Calculations on a (100) thin film of TaGa<sub>2</sub>Al (approximately 11 Å in thickness, {110}-oriented with respect to the parent tetragonal axes) with HISS yield a calculated E<sub>gap</sub> of 0.00 eV.
Calculations on Cu<sub>2</sub>Fe<sub>2</sub>Co<sub>2</sub>SnGe<sub>3</sub> in Pmm2 with PBEsol yield a DOS near E<sub>F</sub> (about ±0.4 eV) of 0.737 states/eV per atom, a spin polarisation of the electronic states near the Fermi level of -7.30 %, an arithmetic mean of the Voigt and Reuss shear moduli of 77.27 GPa, an aggregate Young's modulus Y (VRH) of 199.7 GPa, a maximum zone-centre vibrational frequency of the computational cell of 326.7 cm^-1 and a largest atomic spin magnetic moment of 0.800 μB.
With GW (G₀W₀@r2SCAN), we obtain for SrSnS<sub>2</sub> in Pmn2<sub>1</sub> a calculated minimum direct band gap of 1.006 eV.
With HSE06, we obtain for the (100) surface of VGe2 in I4/mmm (9.7 Å film) (remark: doubtful: it includes the strain energy of another functional's geometry) a surface formation energy of 1.91 J m-2.
Calculations on the Si<sub>i</sub><sup>×</sup> defect in TiSi<sub>3</sub>O<sub>8</sub> in C2 (periodic cell with 24 atoms) with HSE06 yield a calculated largest eigenvalue gap in the neighborhood of the Fermi level of 2.921 eV and a calculated E<sub>LUMO</sub> − E<sub>HOMO</sub> of 2.198 eV.
With r2SCAN, we obtain for the (001) facet of Tl₂RuCl₂Br₄ in C2/m (11.7 Å slab) a surface formation energy of 0.09 J m-2.
Calculations on Pt<sub>5</sub>Cu<sub>3</sub> in R-3m with r2SCAN yield a formation energy per atom of -0.16 eV atom⁻¹.
With PBEsol+D3(BJ), we obtain for PbO2 in Pnma a DOS near E<sub>F</sub> (about ±0.4 eV) of 0.538 states/eV per atom.
Calculations on a neutral Al interstitial in Sr2Zn3Al4Si in P-4m2 (30-atom cell, from the pure elements) with PBEsol yield a formation energy of 3.14 eV.
Calculations on the (010) surface of BaIr<sub>2</sub>Sn<sub>2</sub> in Fddd (film thickness 11.5 Å) with HSE06 yield a DOS near E<sub>F</sub> (about ±0.2 eV) of 0.368 states/eV per atom.
Calculations on the (001) surface of W<sub>2</sub>RuSe<sub>4</sub> in P-1 (film thickness 13.4 Å) with r2SCAN yield an ionization energy of 5.18 eV.
With HSE06, we obtain for N substituting for O (site 2 of 2) in WV2O6 in P42/mnm (8.33% N) a DOS near E<sub>F</sub> (about ±0.4 eV) of 0.000 states/eV per atom, a total magnetic moment per cell of 7 μB and a largest atomic spin magnetic moment of 1.637 μB.
With PBEsol, we obtain for the Va<sub>Ge</sub><sup>×</sup> defect (next to 1 Si and 3 Sn) in SnGe<sub>3</sub>Si in P1 (periodic cell with 30 atoms) a DOS near E<sub>F</sub> (about ±0.4 eV) of 0.205 states/eV per atom.
Calculations on the Pb<sub>Cu</sub> defect in 2H-copper(I) aluminate in P6<sub>3</sub>/mmc (1 out of 8) with r2SCAN+rVV10 yield a ΔE<sub>sub</sub> of 1.49 eV.
Calculations on Sn substituting for Al (10-fold site) in Fe3Al4 in C2/m (8.33% Sn) with r2SCAN yield a DOS near E<sub>F</sub> (about ±0.4 eV) of 0.412 states/eV per atom, a spin polarisation of the electronic states near the Fermi level of -37.80 %, a total magnetic moment per cell of 17.48 μB and a largest atomic spin magnetic moment of 2.324 μB.
Calculations on Ni substituting for Rh in Ba2RuRhGe2 in P-4m2 (1 in 4) with LDA (remark: doubtful: it includes the strain energy of another functional's geometry) yield a ΔE<sub>sub</sub> of 0.77 eV.
Calculations on Sc<sub>3</sub>CoAg<sub>2</sub> in Cmmm with LDA yield a DOS near E<sub>F</sub> (about ±0.4 eV) of 0.800 states/eV per atom.
Calculations on V substituting for Co in D019 WCo3 in P63/mmc (1 in 18) with r2SCAN yield a DOS near E<sub>F</sub> (about ±0.4 eV) of 0.620 states/eV per atom, a spin polarisation of the electronic states near the Fermi level of 0.68 % and a largest atomic spin magnetic moment of 1.032 μB.
With r2SCAN, we obtain for half-Heusler MgCuSb in F-43m a DOS near E<sub>F</sub> (about ±0.4 eV) of 0.111 states/eV per atom.
Calculations on the (100) surface of Mg<sub>2</sub>YAu<sub>2</sub> in I4/mmm (film thickness 8.1 Å) with HSE06 (remark: doubtful) yield a DOS near E<sub>F</sub> (about ±0.2 eV) of 0.413 states/eV per atom.
With PBEsol, we obtain for La2Ni3AlGe4 in P-4m2 an incompressibility of 116 GPa.
With r2SCAN+rVV10+SOC, we obtain for the Li<sub>Au</sub> defect in SrMgAu<sub>2</sub>Ge<sub>2</sub> in C2/m (1 out of 8) (remark: doubtful: it includes the strain energy of another functional's geometry) a ΔE<sub>sub</sub> of 0.38 eV.
Calculations on a neutral B vacancy in ScRh2NiB in P4/mmm (30-atom cell, from the pure elements) with HSE06 (remark: doubtful: it includes the strain energy of another functional's geometry) yield a formation energy of 2.03 eV.
With PET-OMat-S (machine-learned potential), we obtain for TiV<sub>3</sub>C<sub>2</sub>AsP in Cm a volume of 11.9 Å³ per atom.